When Al12 Ba7 K1 Na1 O24 Te1 (space group R3m, No. 160) is calculated with DFT-r2SCAN, the bulk modulus is 72 GPa. We ran r2SCAN+rVV10 on Ba4Sb2Te (space group Pbam) and found that its bulk modulus is 25 GPa. We ran DFT-r2SCAN on B2 Be1 Fe2 (space group P4/mbm, No. 127) and found that its largest atomic moment is 1.65 μB, its magnetisation is 0.00 T, its size of the spin polarisation at Fermi level is 0.00 % and its lead of parallel spins over the best other order is -50 meV per magnetic atom. When the (01-12) surface of NdBN2 (space group R-3c) is calculated with DFT-r2SCAN, the surface energy is 1.4 J/m2. When CuAl2O4 (space group I41/amd) is calculated with r2SCAN+U, the largest atomic moment is 0.75 μB, the magnetisation is 0.00 T and the lead of parallel spins over the best other order is -4 meV per magnetic atom. When the Si1 V2 W1(001) surface (space group P4_2/mmc, No. 131) is calculated with DFT-r2SCAN (remark: on (001), next to V and W), the energy of CH4's fragments side by side in r2SCAN is -1.69 eV. We ran DFT-r2SCAN on Lu1 P3 Sc2 (space group P-3m1, No. 164) and found that its bulk modulus is 99 GPa. We ran DFT-r2SCAN on Co2IrB (space group Pnma) and found that its shear modulus is 59 GPa and its Young's modulus is 164 GPa. When Ba1 Se1 Sr1 Te1 (space group R3m, No. 160) is calculated with the study of doping limits (r2SCAN, against HSE06's band edges), the p-type doping limit above the valence-band top is -0.29 eV, the n-type doping limit below the conduction-band bottom is -1.35 eV and the higher doping limit is -0.29 eV. We ran DFT-r2SCAN on Ca1 H1 K3 O8 P2 (space group C2/m, No. 12) and found that its energy of formation is -2.6 eV/atom. We ran r2SCAN+rVV10 on F4 O2 Si1 Sn1 (space group P-1, No. 2) and found that its volume is 11 Å³/atom. We ran DFT-r2SCAN on Ti8TaW11N20 (space group Pm) and found that its volume is 10 Å³/atom. When Ge4 H1 Hf4 (space group R3m, No. 160) is calculated with DFT-r2SCAN, the density is 10.37 g/cm³, the cohesive energy is 5.32 eV/atom and the states at Fermi level is 0.303 per eV per atom. When Ta8NiPd (space group P4/mmm) is calculated with DFT-r2SCAN, the largest atomic moment is 0.51 μB, the magnetisation is 0.00 T, the size of the spin polarisation at Fermi level is 0.00 % and the lead of parallel spins over the best other order is -24 meV per magnetic atom. When Sc6Al4N3 (space group P4/mmm) is calculated with DFT-r2SCAN, the shear modulus is 85 GPa and the Young's modulus is 204 GPa. We ran DFT-r2SCAN on the (301) surface of Ca2Al6O11 (space group Pnnm) (remark: may be polar) and found that its surface energy is 1.8 J/m2.